Relaxed structures from a DFT study of Rh on Co's site at the basal ⟨a⟩ edge dislocation in Co (P63/mmc)

They can include metastable forms and reference structures, such as a clean host or a free molecule. Learned potentials proposed many of the starting structures, and made any amorphous part.

The defect in the dipole's cell (Co743Rh, net moment 1234.2 μB), relaxed in RPBE with the first 500 atoms held:
744
Lattice="39.1538 0 0 0.0682 24.4975 2.1788 0 0 8.7151" pbc="T T T"
Co 9.427 5.296 0.511
Co 12.111 5.293 0.528
Co 4.012 5.225 0.642
Co 6.728 5.303 0.561
Co 14.832 5.261 0.603
Co 19.924 0.987 0.742
Co 17.309 1.12 0.718
Co 4.181 1.202 0.7
Co 14.694 1.227 0.691
Co 6.795 1.272 0.68
Co 9.428 1.291 0.673
Co 12.07 1.279 0.676
Co 25.227 4.828 0.71
Co 27.77 4.785 0.712
Co 30.311 4.782 0.713
Co 32.853 4.818 0.712
Co 22.678 4.904 0.705
Co 35.397 4.888 0.71
Co 20.113 5.01 0.694
Co 37.952 4.985 0.704
Co 1.378 5.101 0.686
Co 17.511 5.135 0.667
Co 25.126 0.775 0.777
Co 22.529 0.862 0.76
Co 5.88 9.446 0.857
Co 10.704 9.447 0.927
Co 8.297 9.457 0.914
Co 13.114 9.45 0.887
Co 8.098 3.301 1.234
Co 10.758 3.294 1.22
Co 2.815 3.167 1.345
Co 16.056 3.208 1.316
Co 5.452 3.277 1.287
Co 13.414 3.287 1.257
Co 24.245 15.09 1.342
Co 23.881 2.838 1.432
Co 26.457 2.773 1.443
Co 21.295 2.939 1.408
Co 18.688 3.068 1.37
Co 26.546 6.84 1.409
Co 29.05 6.818 1.407
Co 31.555 6.834 1.409
Co 24.046 6.899 1.417
Co 34.058 6.886 1.416
Co 21.556 6.989 1.432
Co 36.555 6.968 1.428
Co 39.034 7.077 1.449
Co 26.615 10.937 1.364
Co 24.162 10.996 1.392
Co 21.711 11.099 1.433
Co 21.816 15.221 1.413
Co 19.091 7.109 1.463
Co 2.326 7.209 1.496
Co 16.668 7.256 1.538
Co 19.27 11.233 1.478
Co 2.159 11.333 1.507
Co 16.831 11.371 1.524
Co 19.377 15.364 1.459
Co 16.923 15.485 1.489
Co 7.018 15.61 1.521
Co 9.498 15.634 1.53
Co 11.977 15.621 1.527
Co 14.454 15.571 1.511
Co 4.726 7.351 1.606
Co 4.603 11.448 1.552
Co 7.053 11.51 1.598
Co 9.497 11.519 1.625
Co 11.937 11.513 1.614
Co 14.385 11.471 1.573
Co 7.105 7.394 1.748
Co 14.284 7.38 1.679
Co 9.499 7.357 1.81
Co 11.901 7.366 1.789
Co 8.084 5.301 2.708
Co 10.768 5.293 2.689
Co 13.466 5.29 2.739
Co 24.3 17.139 2.715
Co 2.685 5.163 2.847
Co 16.184 5.202 2.819
Co 5.364 5.279 2.782
Co 24.104 8.946 2.848
Co 26.58 8.887 2.831
Co 29.059 8.865 2.824
Co 31.539 8.88 2.83
Co 34.017 8.931 2.846
Co 24.179 13.047 2.793
Co 21.736 13.16 2.842
Co 21.909 17.282 2.842
Co 23.828 0.813 2.948
Co 21.228 0.921 2.93
Co 18.617 1.054 2.909
Co 5.487 1.244 2.867
Co 16.001 1.18 2.883
Co 8.109 1.286 2.854
Co 10.75 1.288 2.852
Co 13.384 1.26 2.861
Co 26.499 4.802 2.89
Co 29.041 4.779 2.891
Co 31.582 4.795 2.891
Co 34.124 4.849 2.89
Co 23.953 4.862 2.887
Co 36.673 4.933 2.886
Co 0.084 5.042 2.875
Co 21.398 4.954 2.88
Co 18.818 5.07 2.862
Co 21.639 9.041 2.872
Co 36.488 9.019 2.867
Co 38.945 9.135 2.894
Co 19.189 9.169 2.905
Co 2.234 9.27 2.934
Co 19.297 13.301 2.887
Co 16.854 13.429 2.932
Co 19.474 17.422 2.902
Co 17 17.535 2.927
Co 14.507 17.618 2.94
Co 6.996 17.656 2.944
Co 9.501 17.681 2.947
Co 12.005 17.668 2.946
Co 17.234 21.588 2.938
Co 6.929 21.723 2.91
Co 12.077 21.736 2.91
Co 14.652 21.68 2.919
Co 9.502 21.751 2.907
Co 16.754 9.315 2.956
Co 4.665 9.403 2.997
Co 14.325 9.43 3.032
Co 4.591 13.5 2.958
Co 14.402 13.522 2.971
Co 7.047 13.562 2.987
Co 9.499 13.581 2.998
Co 11.949 13.57 2.994
Co 22.46 21.324 3.022
Co 19.834 21.465 2.972
Co 9.501 9.449 3.107
Co 7.091 9.462 3.068
Co 11.908 9.45 3.091
Co 6.774 3.299 3.437
Co 9.428 3.297 3.399
Co 12.088 3.293 3.412
Co 1.503 3.099 3.549
Co 17.375 3.14 3.523
Co 4.133 3.23 3.496
Co 14.736 3.26 3.465
Co 27.841 10.923 3.537
Co 25.169 2.801 3.617
Co 27.744 2.755 3.625
Co 22.59 2.884 3.6
Co 19.995 3.001 3.57
Co 27.798 6.824 3.586
Co 30.302 6.821 3.586
Co 22.799 6.94 3.602
Co 25.295 6.865 3.591
Co 32.807 6.855 3.591
Co 35.308 6.923 3.6
Co 20.319 7.046 3.622
Co 37.798 7.02 3.615
Co 1.109 7.141 3.646
Co 22.936 11.042 3.591
Co 25.389 10.961 3.555
Co 20.49 11.164 3.634
Co 23.031 15.149 3.56
Co 20.598 15.294 3.617
Co 15.861 19.616 3.647
Co 5.689 19.667 3.643
Co 8.231 19.712 3.642
Co 10.772 19.718 3.642
Co 13.314 19.685 3.644
Co 21.213 23.411 3.63
Co 18.601 23.545 3.607
Co 5.606 23.722 3.579
Co 13.402 23.739 3.573
Co 15.998 23.662 3.589
Co 8.2 23.768 3.565
Co 10.802 23.773 3.561
Co 17.873 7.18 3.671
Co 3.531 7.281 3.721
Co 18.051 11.304 3.68
Co 3.38 11.396 3.708
Co 15.61 11.429 3.727
Co 18.152 15.428 3.654
Co 15.69 15.533 3.68
Co 5.779 15.585 3.692
Co 8.258 15.627 3.706
Co 10.738 15.632 3.709
Co 13.216 15.601 3.699
Co 23.664 19.266 3.73
Co 21.01 19.397 3.677
Co 18.421 19.517 3.656
Co 23.829 23.294 3.657
Co 15.473 7.331 3.782
Co 5.828 11.487 3.755
Co 8.277 11.519 3.794
Co 10.717 11.517 3.803
Co 13.16 11.499 3.775
Co 5.916 7.396 3.861
Co 13.095 7.382 3.925
Co 8.299 7.373 3.97
Co 10.701 7.354 3.988
Co 6.728 5.302 4.919
Co 9.427 5.296 4.868
Co 12.111 5.294 4.886
Co 25.404 13.011 4.948
Co 14.694 1.227 5.049
Co 6.795 1.272 5.037
Co 9.428 1.291 5.031
Co 12.07 1.279 5.034
Co 1.378 5.101 5.043
Co 17.511 5.135 5.024
Co 4.011 5.226 4.999
Co 14.831 5.261 4.96
Co 25.342 8.911 5.017
Co 27.82 8.871 5.004
Co 30.299 8.868 5.004
Co 32.779 8.901 5.016
Co 22.87 8.989 5.038
Co 35.254 8.971 5.035
Co 22.956 13.097 4.997
Co 20.517 13.23 5.044
Co 23.109 17.205 4.966
Co 25.126 0.775 5.135
Co 22.529 0.862 5.118
Co 19.924 0.987 5.099
Co 17.309 1.12 5.075
Co 4.181 1.202 5.058
Co 25.227 4.828 5.067
Co 27.77 4.785 5.07
Co 30.311 4.782 5.07
Co 32.853 4.818 5.07
Co 22.678 4.904 5.063
Co 35.397 4.888 5.068
Co 20.113 5.01 5.052
Co 37.952 4.985 5.061
Co 20.412 9.102 5.065
Co 37.719 9.074 5.058
Co 1.014 9.201 5.09
Co 17.97 9.241 5.106
Co 3.45 9.34 5.14
Co 18.077 13.368 5.088
Co 15.628 13.481 5.131
Co 20.697 17.355 5.057
Co 18.241 17.482 5.096
Co 5.744 17.63 5.119
Co 13.257 17.647 5.123
Co 15.755 17.58 5.113
Co 8.248 17.673 5.125
Co 10.753 17.679 5.126
Co 18.531 21.53 5.132
Co 15.941 21.639 5.106
Co 5.642 21.695 5.093
Co 8.215 21.742 5.087
Co 10.789 21.749 5.087
Co 13.364 21.713 5.092
Co 5.88 9.446 5.214
Co 15.539 9.382 5.171
Co 13.114 9.45 5.245
Co 5.819 13.536 5.153
Co 8.274 13.576 5.174
Co 10.724 13.579 5.176
Co 13.175 13.552 5.164
Co 23.78 21.263 5.231
Co 21.144 21.395 5.174
Co 10.704 9.447 5.285
Co 8.297 9.457 5.272
Co 5.452 3.278 5.645
Co 8.099 3.301 5.591
Co 10.759 3.294 5.577
Co 13.414 3.287 5.615
Co 18.688 3.068 5.727
Co 2.815 3.167 5.703
Co 16.056 3.208 5.674
Co 26.615 10.937 5.722
Co 24.162 10.996 5.749
Co 24.245 15.089 5.7
Co 6.902 23.75 5.75
Co 9.5 23.775 5.739
Co 12.103 23.761 5.744
Co 23.881 2.838 5.789
Co 26.457 2.773 5.801
Co 21.295 2.939 5.766
Co 26.546 6.84 5.767
Co 29.05 6.818 5.765
Co 31.555 6.834 5.767
Co 24.046 6.899 5.774
Co 34.058 6.886 5.774
Co 21.556 6.989 5.789
Co 36.555 6.968 5.786
Co 19.091 7.109 5.82
Co 39.034 7.077 5.806
Co 21.711 11.099 5.791
Co 19.27 11.233 5.835
Co 21.816 15.221 5.771
Co 19.377 15.364 5.816
Co 16.923 15.485 5.847
Co 19.71 19.459 5.843
Co 17.138 19.57 5.829
Co 6.96 19.694 5.821
Co 9.501 19.72 5.82
Co 12.043 19.706 5.822
Co 14.587 19.655 5.824
Co 22.522 23.348 5.822
Co 25.137 23.254 5.847
Co 19.906 23.478 5.797
Co 17.298 23.608 5.777
Co 14.7 23.706 5.76
Co 2.326 7.209 5.854
Co 16.668 7.256 5.895
Co 2.159 11.333 5.865
Co 4.603 11.448 5.91
Co 16.831 11.371 5.882
Co 14.385 11.471 5.93
Co 7.018 15.61 5.879
Co 9.498 15.634 5.888
Co 11.977 15.621 5.884
Co 14.454 15.571 5.869
Co 22.325 19.331 5.877
Co 4.726 7.352 5.964
Co 14.284 7.38 6.036
Co 7.053 11.51 5.956
Co 9.497 11.519 5.982
Co 11.937 11.513 5.972
Co 7.105 7.393 6.106
Co 11.901 7.366 6.147
Co 9.498 7.357 6.167
Co 10.768 5.293 7.047
Co 5.364 5.28 7.14
Co 8.084 5.301 7.065
Co 13.467 5.29 7.097
Co 24.3 17.137 7.073
Co 5.487 1.244 7.225
Co 16.001 1.18 7.24
Co 8.109 1.286 7.211
Co 10.75 1.288 7.21
Co 13.385 1.26 7.218
Co 26.499 4.802 7.247
Co 29.041 4.779 7.249
Co 31.582 4.795 7.249
Co 34.124 4.849 7.248
Co 23.953 4.862 7.244
Co 36.673 4.933 7.244
Co 0.084 5.042 7.233
Co 21.398 4.954 7.237
Co 18.818 5.07 7.22
Co 2.685 5.163 7.205
Co 16.184 5.202 7.176
Co 24.104 8.946 7.205
Co 26.58 8.887 7.188
Co 29.059 8.865 7.181
Co 31.539 8.88 7.188
Co 34.017 8.931 7.204
Co 21.639 9.041 7.229
Co 36.488 9.019 7.225
Co 24.179 13.047 7.151
Co 21.736 13.16 7.199
Co 19.297 13.3 7.245
Co 21.909 17.282 7.2
Co 23.828 0.813 7.305
Co 21.228 0.921 7.288
Co 18.617 1.054 7.266
Co 38.945 9.135 7.252
Co 19.189 9.169 7.262
Co 2.234 9.27 7.291
Co 16.754 9.314 7.314
Co 16.854 13.429 7.289
Co 4.591 13.5 7.315
Co 14.402 13.522 7.328
Co 7.047 13.562 7.345
Co 19.474 17.422 7.259
Co 17.001 17.535 7.285
Co 14.507 17.618 7.297
Co 6.996 17.656 7.302
Co 9.501 17.681 7.305
Co 12.005 17.668 7.304
Co 19.834 21.465 7.33
Co 17.234 21.588 7.296
Co 6.929 21.723 7.268
Co 12.077 21.736 7.267
Co 14.652 21.68 7.276
Co 9.502 21.751 7.265
Co 4.665 9.403 7.354
Co 14.325 9.43 7.389
Co 7.091 9.461 7.426
Co 11.908 9.45 7.449
Co 9.499 13.581 7.356
Co 11.949 13.57 7.351
Co 22.461 21.324 7.38
Co 9.501 9.449 7.464
Co 6.773 3.299 7.794
Co 9.428 3.296 7.756
Co 12.088 3.293 7.769
Co 14.736 3.26 7.823
Co 19.995 3.001 7.927
Co 1.503 3.099 7.906
Co 17.375 3.14 7.881
Co 4.133 3.23 7.853
Co 27.798 6.824 7.944
Co 30.302 6.821 7.944
Co 25.295 6.865 7.948
Co 32.807 6.855 7.948
Co 27.841 10.923 7.894
Co 22.936 11.042 7.948
Co 25.389 10.961 7.912
Co 23.031 15.149 7.917
Co 5.605 23.722 7.937
Co 13.402 23.739 7.93
Co 15.998 23.662 7.947
Co 8.2 23.768 7.922
Co 10.802 23.773 7.919
Co 25.169 2.801 7.975
Co 27.744 2.755 7.982
Co 22.59 2.884 7.958
Co 22.799 6.94 7.959
Co 35.308 6.923 7.958
Co 20.319 7.046 7.98
Co 37.798 7.02 7.973
Co 1.109 7.141 8.003
Co 17.873 7.18 8.028
Co 20.49 11.164 7.992
Co 18.051 11.304 8.037
Co 20.598 15.294 7.975
Co 18.152 15.428 8.011
Co 15.69 15.532 8.037
Co 5.779 15.585 8.049
Co 21.01 19.397 8.035
Co 18.421 19.517 8.013
Co 15.861 19.616 8.005
Co 5.689 19.667 8
Co 8.231 19.712 7.999
Co 10.772 19.718 8
Co 13.314 19.685 8.001
Co 23.829 23.294 8.014
Co 21.214 23.411 7.987
Co 18.601 23.545 7.965
Co 3.531 7.281 8.078
Co 15.473 7.33 8.139
Co 3.38 11.396 8.066
Co 15.61 11.429 8.085
Co 5.828 11.487 8.112
Co 13.16 11.5 8.132
Co 8.258 15.627 8.063
Co 10.738 15.632 8.067
Co 13.216 15.601 8.056
Co 23.664 19.265 8.088
Co 5.916 7.397 8.218
Co 8.276 11.519 8.152
Co 10.717 11.517 8.16
Co 8.298 7.372 8.327
Co 10.701 7.354 8.346
Co 13.095 7.382 8.282
Co 25.404 13.012 9.306
Co 23.109 17.205 9.323
Co 25.342 8.911 9.374
Co 27.82 8.871 9.362
Co 30.299 8.868 9.361
Co 32.779 8.901 9.373
Co 22.87 8.989 9.395
Co 35.254 8.971 9.392
Co 20.412 9.102 9.423
Co 37.719 9.074 9.416
Co 1.014 9.201 9.448
Co 22.956 13.097 9.354
Co 20.517 13.23 9.401
Co 18.077 13.368 9.446
Co 20.697 17.355 9.415
Co 5.642 21.695 9.45
Co 8.215 21.742 9.444
Co 10.789 21.749 9.444
Co 13.364 21.713 9.449
Co 17.97 9.241 9.464
Co 3.45 9.34 9.498
Co 15.539 9.382 9.529
Co 5.819 13.536 9.511
Co 15.628 13.481 9.489
Co 8.274 13.576 9.531
Co 10.724 13.579 9.534
Co 13.175 13.551 9.521
Co 18.241 17.482 9.453
Co 5.744 17.63 9.477
Co 13.257 17.647 9.48
Co 15.755 17.58 9.471
Co 8.248 17.673 9.482
Co 10.753 17.679 9.484
Co 21.144 21.395 9.532
Co 18.531 21.53 9.49
Co 15.941 21.639 9.463
Co 23.78 21.263 9.588
Co 17.298 23.608 10.134
Co 6.902 23.75 10.108
Co 14.7 23.706 10.117
Co 9.5 23.776 10.097
Co 12.103 23.761 10.102
Co 22.325 19.33 10.234
Co 19.71 19.459 10.2
Co 17.138 19.57 10.187
Co 6.96 19.694 10.178
Co 9.501 19.72 10.178
Co 12.043 19.706 10.179
Co 14.587 19.655 10.181
Co 22.522 23.348 10.18
Co 25.137 23.254 10.204
Co 19.906 23.478 10.154
Co 38.117 0.96 0.747
Co 1.57 1.086 0.726
Co 27.721 0.734 0.791
Co 30.321 0.733 0.793
Co 32.921 0.764 0.781
Co 35.516 0.841 0.764
Co 29.03 2.751 1.448
Co 31.604 2.767 1.446
Co 34.177 2.822 1.439
Co 36.756 2.914 1.421
Co 0.197 3.034 1.391
Co 29.065 10.919 1.356
Co 31.515 10.927 1.362
Co 33.972 10.977 1.386
Co 36.427 11.07 1.425
Co 36.335 15.194 1.406
Co 38.873 11.198 1.466
Co 38.776 15.33 1.453
Co 2.075 15.454 1.481
Co 4.542 15.549 1.504
Co 29.077 17.146 2.542
Co 26.679 17.121 2.585
Co 31.479 17.131 2.577
Co 26.628 12.99 2.748
Co 29.07 12.982 2.728
Co 31.51 12.979 2.743
Co 33.847 17.026 2.679
Co 33.96 13.021 2.787
Co 36.413 13.124 2.832
Co 36.244 17.257 2.835
Co 36.814 0.898 2.936
Co 0.264 1.021 2.916
Co 2.875 1.148 2.892
Co 38.851 13.267 2.878
Co 2.14 13.396 2.918
Co 38.682 17.39 2.898
Co 2.002 17.506 2.922
Co 4.495 17.596 2.935
Co 1.777 21.559 2.94
Co 4.357 21.658 2.92
Co 26.422 0.749 2.964
Co 29.022 0.728 2.974
Co 31.623 0.745 2.968
Co 34.218 0.798 2.953
Co 35.72 21.329 3.019
Co 38.335 21.439 2.974
Co 25.099 21.222 3.08
Co 27.744 21.207 3.126
Co 30.393 21.211 3.128
Co 33.027 21.24 3.078
Co 27.871 15.05 3.432
Co 30.278 15.05 3.428
Co 30.289 10.919 3.536
Co 32.686 15.032 3.482
Co 25.458 15.054 3.483
Co 30.317 2.754 3.627
Co 32.891 2.79 3.623
Co 35.465 2.865 3.61
Co 38.051 2.972 3.586
Co 32.743 10.947 3.551
Co 35.2 11.019 3.584
Co 37.652 11.131 3.624
Co 35.125 15.096 3.55
Co 37.553 15.264 3.61
Co 0.846 15.396 3.647
Co 3.146 19.59 3.646
Co 36.96 23.388 3.639
Co 0.413 23.514 3.614
Co 3.014 23.633 3.595
Co 0.94 11.266 3.665
Co 3.306 15.506 3.672
Rh 34.477 19.219 3.729
Co 37.17 19.371 3.673
Co 0.592 19.488 3.654
Co 26.445 23.23 3.677
Co 29.078 23.215 3.684
Co 31.712 23.23 3.682
Co 34.338 23.277 3.661
Co 26.381 19.204 3.81
Co 29.06 19.206 3.849
Co 31.72 19.212 3.821
Co 27.877 17.138 4.732
Co 30.286 17.138 4.727
Co 25.489 17.11 4.82
Co 32.683 17.12 4.803
Co 27.85 12.983 4.912
Co 30.29 12.982 4.909
Co 32.736 12.991 4.945
Co 35.188 13.066 4.993
Co 37.632 13.193 5.033
Co 35.071 17.104 4.974
Co 27.722 0.733 5.149
Co 32.922 0.764 5.141
Co 35.514 0.842 5.123
Co 38.116 0.957 5.104
Co 1.57 1.086 5.083
Co 0.918 13.333 5.077
Co 3.365 13.452 5.117
Co 37.466 17.325 5.054
Co 0.765 17.452 5.091
Co 3.248 17.554 5.108
Co 0.479 21.499 5.134
Co 3.068 21.612 5.107
Co 30.323 0.731 5.152
Co 37.017 21.363 5.183
Co 26.42 21.207 5.285
Co 29.073 21.208 5.313
Co 31.722 21.212 5.296
Co 34.371 21.264 5.268
Co 26.667 15.045 5.632
Co 31.484 15.043 5.624
Co 29.076 15.053 5.602
Co 0.197 3.034 5.748
Co 29.065 10.919 5.713
Co 31.515 10.927 5.719
Co 33.972 10.977 5.744
Co 33.902 15.06 5.695
Co 29.03 2.75 5.805
Co 31.604 2.767 5.804
Co 34.178 2.823 5.796
Co 36.756 2.914 5.778
Co 36.428 11.071 5.783
Co 38.874 11.197 5.824
Co 36.348 15.172 5.77
Co 38.778 15.331 5.809
Co 2.076 15.454 5.839
Co 38.455 19.429 5.841
Co 1.87 19.542 5.828
Co 4.418 19.632 5.823
Co 35.65 23.325 5.828
Co 38.262 23.447 5.803
Co 1.714 23.575 5.783
Co 4.31 23.683 5.766
Co 4.542 15.549 5.861
Co 35.842 19.288 5.914
Co 27.759 23.217 5.86
Co 30.397 23.218 5.863
Co 33.026 23.246 5.853
Co 25.022 19.217 5.95
Co 27.727 19.205 6.016
Co 30.396 19.203 6.021
Co 33.065 19.218 5.999
Co 26.68 17.121 6.942
Co 29.079 17.146 6.899
Co 31.482 17.118 6.93
Co 26.628 12.99 7.105
Co 29.07 12.982 7.085
Co 31.511 12.982 7.1
Co 33.964 13.023 7.148
Co 33.865 17.126 7.058
Co 2.875 1.148 7.249
Co 36.41 13.125 7.196
Co 38.85 13.265 7.234
Co 36.26 17.241 7.201
Co 26.422 0.749 7.321
Co 29.022 0.726 7.331
Co 31.622 0.743 7.325
Co 34.218 0.798 7.31
Co 36.816 0.897 7.292
Co 0.266 1.022 7.272
Co 2.14 13.396 7.275
Co 38.688 17.39 7.256
Co 2.004 17.506 7.28
Co 4.495 17.596 7.293
Co 38.333 21.435 7.331
Co 1.777 21.559 7.297
Co 4.357 21.658 7.277
Co 25.098 21.222 7.437
Co 35.705 21.297 7.393
Co 27.744 21.206 7.483
Co 30.4 21.205 7.487
Co 33.049 21.216 7.46
Co 27.872 15.05 7.79
Co 30.28 15.05 7.787
Co 32.692 15.035 7.829
Co 25.459 15.054 7.841
Co 38.051 2.972 7.944
Co 30.29 10.921 7.893
Co 32.743 10.946 7.907
Co 35.2 11.018 7.941
Co 35.121 15.124 7.908
Co 30.317 2.754 7.984
Co 32.891 2.79 7.98
Co 35.465 2.864 7.968
Co 37.652 11.132 7.983
Co 0.94 11.265 8.022
Co 37.558 15.258 7.971
Co 0.848 15.395 8.005
Co 3.307 15.505 8.03
Co 37.164 19.367 8.032
Co 0.59 19.487 8.011
Co 3.146 19.59 8.003
Co 26.445 23.229 8.034
Co 29.079 23.212 8.041
Co 31.715 23.225 8.037
Co 34.341 23.275 8.019
Co 36.956 23.385 7.992
Co 0.412 23.513 7.971
Co 3.013 23.633 7.953
Co 34.481 19.249 8.095
Co 26.382 19.204 8.167
Co 29.063 19.206 8.206
Co 31.733 19.193 8.18
Co 27.875 17.138 9.089
Co 30.28 17.142 9.086
Co 25.489 17.111 9.177
Co 32.666 17.083 9.157
Co 27.85 12.983 9.27
Co 30.289 12.981 9.267
Co 32.732 12.99 9.299
Co 35.191 13.066 9.348
Co 35.047 17.188 9.314
Co 37.631 13.197 9.394
Co 0.917 13.333 9.434
Co 37.462 17.322 9.412
Co 0.763 17.452 9.45
Co 3.365 13.452 9.474
Co 3.247 17.554 9.466
Co 37.03 21.376 9.532
Co 0.482 21.501 9.491
Co 3.069 21.612 9.464
Co 26.42 21.207 9.643
Co 31.724 21.202 9.649
Co 34.377 21.239 9.601
Co 29.07 21.209 9.669
Co 26.667 15.046 9.99
Co 31.484 15.04 9.987
Co 33.906 15.041 10.034
Co 29.075 15.053 9.959
Co 1.714 23.576 10.141
Co 4.31 23.683 10.124
Co 35.87 19.314 10.202
Co 38.46 19.43 10.199
Co 1.871 19.542 10.185
Co 4.418 19.632 10.18
Co 27.76 23.217 10.218
Co 30.4 23.215 10.219
Co 33.03 23.244 10.204
Co 35.648 23.326 10.181
Co 38.263 23.45 10.161
Co 25.023 19.218 10.308
Co 33.076 19.188 10.287
Co 27.727 19.205 10.373
Co 30.394 19.206 10.38
